Simulation summary

formula  symmetry  system  method  result
W₂GeSi₃  No. 38  biaxially strained by +1.6% in the (001) plane  DFT (PBEsol)  maximum first-shell W–neighbour separation r_max 2.681 Å; out-of-plane strain ε⊥ for the (001) orientation -0.584 %
W3MoO12  Pmm2  +0.75% biaxial strain in the (001) plane  DFT (PBE)  maximum first-shell W–neighbour separation r_max 1.924 Å; out-of-plane strain ε⊥ for the (001) orientation -0.782 %
WMoTe₄  No. 8  under uniaxial strain of -1.6% in the [010] direction  rev-vdW-DF2  maximum first-shell W–neighbour separation r_max 2.740 Å; mean transverse normal strain 0.380 %
W4Mo3  Fmm2  -1% uniaxial strain along [010]  DFT (PBEsol)  maximum first-shell W–neighbour separation r_max 2.746 Å; mean transverse normal strain 0.310 %
HfWO4  Cmmm  -1% biaxial strain in the (001) plane  DFT (r2SCAN)  maximum first-shell W–neighbour separation r_max 2.051 Å; out-of-plane strain ε⊥ for the (001) orientation 1.238 %
TaWC2  C2/m  -1.5% biaxial strain in the (001) plane  DFT (PBEsol)  maximum first-shell W–neighbour separation r_max 2.289 Å; out-of-plane strain ε⊥ for the (001) orientation 1.194 %
W₃MoS₈  No. 44  under uniaxial strain of +1% in the [100] direction  PBE+D3(BJ)  maximum first-shell W–neighbour separation r_max 2.412 Å; mean transverse normal strain -0.173 %
W₃Mo₅N₈  No. 8  biaxially strained by +1% in the (001) plane  DFT (PBE)  maximum first-shell W–neighbour separation r_max 2.239 Å; out-of-plane strain ε⊥ for the (001) orientation -0.697 %
W₂TiMoSe₈  No. 25  external pressure of 0.5 GPa  r2SCAN+D3(BJ)  maximum first-shell W–neighbour separation r_max 2.533 Å; ΔV/V0 -1.141 %
W₅GeSi₂  No. 46  biaxially strained by +2.4% in the (100) plane  DFT (PBEsol)  maximum first-shell W–neighbour separation r_max 3.351 Å; out-of-plane strain ε⊥ for the (100) orientation -1.787 %
W2MoSi6  C2/m  -1% biaxial strain in the (001) plane  DFT (PBEsol)  maximum first-shell W–neighbour separation r_max 2.618 Å; out-of-plane strain ε⊥ for the (001) orientation 0.367 %
WTiO₄  No. 65  under uniaxial strain of +2% in the [001] direction  DFT (PBEsol)  maximum first-shell W–neighbour separation r_max 2.019 Å; mean transverse normal strain -0.625 %
W2MoS5Se  Cm  +2% uniaxial strain along [010]  PBE+D3(BJ)  maximum first-shell W–neighbour separation r_max 2.537 Å; mean transverse normal strain -0.431 %
WMo₂ReS₈  No. 25  under uniaxial strain of +1.5% in the [001] direction  PBE+D3(BJ)  maximum first-shell W–neighbour separation r_max 2.411 Å; mean transverse normal strain -0.233 %
Ta2NbW2C5  C2/m  +1.5% uniaxial strain along [001]  DFT (r2SCAN)  maximum first-shell W–neighbour separation r_max 2.325 Å; mean transverse normal strain -0.444 %
tungsten trisulfide  No. 74  biaxially strained by +2% in the (010) plane  DFT (PBEsol)  maximum first-shell W–neighbour separation r_max 2.385 Å; out-of-plane strain ε⊥ for the (010) orientation -1.050 %
NbW6  Fmmm  -  DFT (PBEsol)  maximum first-shell W–neighbour separation r_max 3.215 Å
Ta₃W₂C₅  No. 71  biaxially strained by -1% in the (001) plane  DFT (PBE)  maximum first-shell W–neighbour separation r_max 2.237 Å; out-of-plane strain ε⊥ for the (001) orientation 0.717 %
W2MoO9  Cmmm  +1% biaxial strain in the (001) plane  DFT (PBEsol)  maximum first-shell W–neighbour separation r_max 1.922 Å; out-of-plane strain ε⊥ for the (001) orientation -0.112 %
WFe  No. 65  -  DFT (PBEsol)  maximum first-shell W–neighbour separation r_max 3.129 Å
TaWC  No. 12  biaxially strained by -1.2% in the (001) plane  DFT (PBE)  maximum first-shell W–neighbour separation r_max 2.146 Å; out-of-plane strain ε⊥ for the (001) orientation 0.760 %
W₃MoSi₈  No. 65  -  DFT (r2SCAN)  maximum first-shell W–neighbour separation r_max 2.615 Å
ZrWMo₂Se₂Te₆  No. 6  external pressure of 2 GPa  rev-vdW-DF2  maximum first-shell W–neighbour separation r_max 2.795 Å; ΔV/V0 -4.681 %
WMo  No. 67  biaxially strained by -1.5% in the (001) plane  DFT (PBEsol)  maximum first-shell W–neighbour separation r_max 2.745 Å; out-of-plane strain ε⊥ for the (001) orientation 1.348 %
NbW₂MoSe₈  No. 25  under uniaxial strain of -3.6% in the [001] direction  PBE+D3(BJ)  maximum first-shell W–neighbour separation r_max 2.544 Å; mean transverse normal strain 0.704 %
NbW₂Mo₂  No. 69  under uniaxial strain of +1% in the [100] direction  DFT (PBE)  maximum first-shell W–neighbour separation r_max 3.239 Å; mean transverse normal strain -0.270 %
TiW  No. 65  biaxially strained by +2% in the (010) plane  DFT (PBE)  maximum first-shell W–neighbour separation r_max 2.802 Å; out-of-plane strain ε⊥ for the (010) orientation -2.016 %
W₃MoGeSi₇  No. 44  -  DFT (PBEsol)  maximum first-shell W–neighbour separation r_max 2.677 Å
TiWO₅  No. 26  -  DFT (PBE)  maximum first-shell W–neighbour separation r_max 1.945 Å
WAl4  Cm  -0.5% biaxial strain in the (010) plane  DFT (PBE)  maximum first-shell W–neighbour separation r_max 2.854 Å; out-of-plane strain ε⊥ for the (010) orientation 0.291 %
Ta₅WC₆  No. 65  -  DFT (PBE)  maximum first-shell W–neighbour separation r_max 2.235 Å
WIrO4  Pmmm  +0.5% uniaxial strain along [100]  DFT (PBE)  maximum first-shell W–neighbour separation r_max 2.061 Å